Calculated properties

N2H4* → NH2NH* + H* on EtCp-precovered Ru(0001) (1.9 EtCp/nm²), 1.59 nm² cell
functional: harmonic transition-state theory on rev-vdW-DF2
remark: this method missed its lab check on clean surfaces' barriers; any barrier to entering the layer is left out
log10 γ (reaction probability per gas-phase collision with the surface, no blocking by the layer, 300 °C): -0.2

reaction Ir(MeCp)(chd)* → Ir(chd)* + (MeCp)* on Ir(111) precovered with 3.7 NH per nm², 1.61 nm² cell, chd: 1,3-cyclohexadiene
functional: harmonic transition-state theory on RPBE//rev-vdW-DF2
remark: the search may have missed a lower arrangement of the layer; any barrier to entering the layer is left out; DFT didn't follow the whole path; may be too fast, as any rise to the separated fragments isn't counted
log10 γ (reaction probability per gas-phase collision with the surface, no blocking by the layer, 300 °C): -23.0

reaction Cu(acac)2* → Cu(CH3C(O)CHC(CH2)O)(acac)* + H* on Al-terminated θ-CuAl2(001) precovered with 1.1 acac per nm², 1.83 nm² cell, acac: acetylacetonate
functional: harmonic transition-state theory on rev-vdW-DF2
remark: this method missed its lab check on clean surfaces' barriers; may be too fast, as any rise to the separated fragments isn't counted
log10 γ (reaction probability per gas-phase collision with the surface, no blocking by the layer, 300 °C): 0.0

reaction Al(CH3)2Cl* → Al(CH3)Cl* + CH3* on Al/Co-terminated CoAl(110) precovered with 1.9 (EtCp) per nm², 1.6 nm² cell
functional: harmonic transition-state theory on rev-vdW-DF2
remark: this method missed its lab check on clean surfaces' barriers; may be too fast, as any rise to the separated fragments isn't counted
log10 γ (reaction probability per gas-phase collision with the surface, no blocking by the layer, 300 °C): 0.0

RhCl(PF3)2(a) → RhCl(PF3)(a) + PF3(a) on chlorine-precovered rhodium (111) at 2.5 Cl nm⁻², 1.57 nm² cell
functional: harmonic transition-state theory on rev-vdW-DF2
remark: this method missed its lab check on clean surfaces' barriers; no saddle, as the path falls straight to the products; may be too fast, as any rise to the separated fragments isn't counted
log10 γ (reaction probability per gas-phase collision with the surface, no blocking by the layer, 300 °C): 0.0

reaction cyclo[C(CCH)CHCHCHCHCH]* → cyclo[C(CCH)CCHCHCHCH]* + H* on Mo(110) precovered with 10.7 O per nm², 1.12 nm² cell
functional: harmonic transition-state theory on rev-vdW-DF2
remark: this method missed its lab check on clean surfaces' barriers; the layer has a lower arrangement that the search missed; the layer rearranges into a higher form than its reference, and a lower one may exist; any barrier to entering the layer is left out
log10 γ (reaction probability per gas-phase collision with the surface, no blocking by the layer, 300 °C): 0.0

reaction Co(iPr-dad)2* → Co(CH3CH(CH3)NCHCNCH(CH3)CH3)(iPr-dad)* + H* on Si-terminated CoSi2(111), iPr-dad: 1,4-diisopropyl-1,4-diazabutadiene
functional: harmonic transition-state theory on RPBE//rev-vdW-DF2
log10 of the reactive sticking coefficient at 300 °C: -18.9

reaction NiCp2* → Ni(Cp)* + (Cp)* on Ni-terminated δ-Ni2Si(100) (axes b < a < c) precovered with 6.4 CH3 per nm², 1.57 nm² cell
functional: harmonic transition-state theory on RPBE//rev-vdW-DF2
remark: a lower path may have been missed; DFT didn't follow the whole path; may be too fast, as any rise to the separated fragments isn't counted
log10 γ (reaction probability per gas-phase collision with the surface, no blocking by the layer, 300 °C): -27.9